Calculated properties

Within r²SCAN, a neutral H interstitial in GeC (Imm2) (30-atom cell, Ge-rich) is found to have a formation energy of -0.1 eV.
Zr6VTe2 (P-62m) was studied in r²SCAN, where its atomic volume equals 22 Å³/atom.
the MgZnF4(100) surface (P-42_1m) (d_slab = 7.1 Å) was studied in LDA, where its IP equals 9.3 eV.
TaW (Cmmm) was studied in GGA-PBEsol, where its atomic volume equals 17 Å³/atom.
CuPt-ordered Ga2PAs was studied in PBE+D3, where its calculated band gap E_g equals 0.7 eV. In experiments on GaP0.5As0.5 (alloy, F-43m), the band gap is 2.05 eV.
the Al5P3As2(11-20) surface (R3m) (d_slab = 4.0 Å) was studied in GGA-PBE, where its IP equals 5.9 eV.
the HZO(100) surface (Pmmn) (d_slab = 5.4 Å) was studied in GGA-PBE, where its nearest-neighbor distance averaged over all atoms equals 2.068 Å, its film thickness (nucleus to nucleus) equals 3.975 Å and its closest atom–atom distance equals 2.037 Å.
Within PBE+D3(BJ), a neutral H interstitial in Li3Ag (Fm-3m) (32-atom cell, Ag-rich) (remark: doubtful: it includes the strain energy of another functional's geometry) is found to have a formation energy of -0.3 eV.